DFT results

TeS2 (C2); r2SCAN+rVV10; rms displacement of Te along the a axis at 298 K 0.159 Å; b-axis RMS displacement of Te at 298 K 0.131 Å; rms displacement of Te along c at 298 K 0.109 Å; rms displacement of S along the a axis at 298 K 0.163 Å; b-axis RMS displacement of S at 298 K 0.151 Å; rms displacement of S along c at 298 K 0.111 Å
Ce3NiGe2 (No. 62); r²SCAN; mean Bader atomic volume of cerium 24.0 Å³; mean Bader atomic volume of nickel 17.8 Å³; mean Bader atomic volume of germanium 28.7 Å³
Sr4RhTaO8 (Cmmm), W on Ta's site; r2SCAN with HSE06 band edges; (+/0) charge transition level above the VBM 2.58 eV; (+/0) charge transition level below the CBM 0.92 eV; (0/-) charge transition level above the VBM 3.03 eV; (0/-) charge transition level below the CBM 0.47 eV
PdF4 (Fdd2); r2SCAN + SOC (remark: The undoped crystal's own electrons and holes change the coefficient by 10 μV/K or more up to 10¹⁹ per cm³ at 900 K, and the second set's often at heavier doping and lower temperature too. Those values hang on the gap, and on giving electrons and holes the same relaxation time. r2SCAN usually makes a gap too narrow. HSE06 gives these bands a gap of 2.97 eV; The holes are so heavy that they may hop rather than move in bands, which the calculation assumes); undoped Seebeck coefficient α at 600 K (scattering rate ∝ DOS) -173 uV/K
Ti6IrGa3 (No. 11); r²SCAN; electric field gradient (EFG) V_zz at iridium nuclei 7.37 ×10²¹ V/m²; EFG asymmetry (Ir) 0.64; Ir quadrupolar coupling constant C_Q (absolute value) 145 MHz; Ir NQR frequency ν_NQR (highest line) 77.5 MHz
Cr2AlC (R3m); r2SCAN + SOC; magnetocrystalline anisotropy energy per unit volume 0.11 MJ/m³; MAE 0.015 meV per magnetic atom
GaGeAsSe (No. 156); r2SCAN+rVV10; square root of the per-axis mean-square displacement (MSD) of Ga at 298 K 0.113 Å; square root of the per-axis mean-square displacement (MSD) of Ge at 298 K 0.108 Å; square root of the per-axis mean-square displacement (MSD) of As at 298 K 0.108 Å; square root of the per-axis mean-square displacement (MSD) of Se at 298 K 0.110 Å
VPd4Cu (No. 47); r2SCAN + SOC; orbital magnetic moment of vanadium with spins along the a axis 0.025 μB; orbital moment of V for c-axis magnetisation 0.007 μB
LaAu2ZnSi (No. 119); r²SCAN; electric field gradient (EFG) V_zz at gold nuclei 12.5 ×10²¹ V/m²; EFG asymmetry (Au) 0.73
CsMo3O9 (No. 12); r2SCAN+U shifted to the HSE06 gap; coefficient of direct absorption for 589 nm light 9.9 per μm
CaLaZn (No. 107); r²SCAN; energy above the hull (EAH) 36 meV per atom; DOS at the Fermi level 0.72 per eV per atom; bare Sommerfeld coefficient 5.10 mJ/(mol K²)
chalcopyrite copper indium sulfide (No. 122), Mn_Cu, defect formation energy minimized over growth conditions; r2SCAN with HSE06 band edges (remark: further charges may be stable); energy of defect formation with the Fermi level at the gap centre 0.04 eV